crystal	symmetry	case	method	result
ReNCl4	I4	+2.4% uniaxial strain along [001], other dimensions held	r²SCAN+rVV10	E_strained − E_unstrained 1.805 meV/atom; uniaxial stress (+ tensile, − compressive) 1.159 GPa
trigonal Cs3Sb2Br9	-	+2% uniaxial strain along [1-100]	MACE-MPA-0+D3(BJ) (machine-learned potential)	E_strained − E_unstrained 0.783 meV/atom; uniaxial stress (+ tensile, − compressive) 0.344 GPa
NiCuAl	I4mm	+1% biaxial strain in the (100) plane	PET-OMat-S (machine-learned potential)	E_strained − E_unstrained 0.333 meV/atom; average in-plane stress (tensile positive) 0.537 GPa
SiO2	#180	+2.4% biaxial strain in the (10-10) plane	non-SCC DFTB (tight binding)	E_strained − E_unstrained 10.00 meV/atom; average in-plane stress (tensile positive) 5.124 GPa